Calculated properties

| formula | symmetry | system | functional | result |
|---|---|---|---|---|
| tetragonal sodium orthovanadate (Na3VO4) | #121 | Ti on the vanadium site, 1 of 4 replaced | GGA-PBEsol | total magnetization of the cell 1 μ_B; largest single-site spin moment (m_max) 0.188 μ_B |
| low quartz (silica) | - | (0001)-oriented surface, film thickness 7.4 Å | GGA-PBE | average nearest-neighbor distance 1.592 Å; slab thickness between the outermost nuclei 6.664 Å; min. internuclear distance 1.526 Å |